| Compound | Space group | Case | Functional | ΘD (elastic) [K] |
|---|---|---|---|---|
| La4In5O13 | Pbam | - | DFT (PBEsol) | 378.9 |
| BaSn2Te3 | P-3m1 | P3m1 ordering, 33% unlike pairs | PET-OMAD-S (machine-learned potential) | 185.6 |